Simulation summary

formula & system & method & remark & insertion energy at the most favorable site (from the gas phase, negative when bound, median across 5 cells) [eV] \\
\hline
silicon-rich hydrogenated amorphous silicon nitride (SiN:H) with 13% H (modelled as Si52N56H16) & one H2O molecule & r2SCAN on r2SCAN+rVV10 geometries & not checked against measurements; the glass is a bond-switching model; for the intact gas, which may also react with the glass & -0.39 \\
amorphous HfO2 & one H2O molecule & PBE0-D3(BJ) on r2SCAN+rVV10 geometries & not checked against measurements; a learned potential made the glass; for the intact gas, which may also react with the glass & -0.50 \\